Computed values

Within r2SCAN-D4//ωB97X-D3(BJ), the gas-phase abstraction Ti(CH3)Cl3 + NH2 → Ti(CH2)Cl3 + NH3 (remark: the same calculation in ωB97M-V missed its lab check on activation energies) is found to have an activation enthalpy ΔH‡ at 298 K for the doublet pathway from isolated reactants of 1.9 kJ/mol.

Within r2SCAN+rVV10//rev-vdW-DF2, an adlayer of PtCp on Pt(111) (slab area 1.69 × 10⁻¹⁴ cm² per cell) (remark: not checked against measurements) is found to have an average formation energy per adsorbate at a coverage of 0.6 nm⁻², relative to bulk Pt and gas-phase CH4 and H2 of 5.54 eV, an average formation energy per adsorbate at a coverage of 1.2 nm⁻², relative to bulk Pt and gas-phase CH4 and H2 of 5.67 eV, an average formation energy per adsorbate at a coverage of 2.4 nm⁻², relative to bulk Pt and gas-phase CH4 and H2 of 5.68 eV, an average formation energy per adsorbate at a coverage of 3.5 nm⁻², relative to bulk Pt and gas-phase CH4 and H2 of 5.92 eV, an average formation energy per adsorbate at a coverage of 4.1 nm⁻², relative to bulk Pt and gas-phase CH4 and H2 of 6.05 eV and an average formation energy per adsorbate at a coverage of 4.7 nm⁻², relative to bulk Pt and gas-phase CH4 and H2 of 6.19 eV.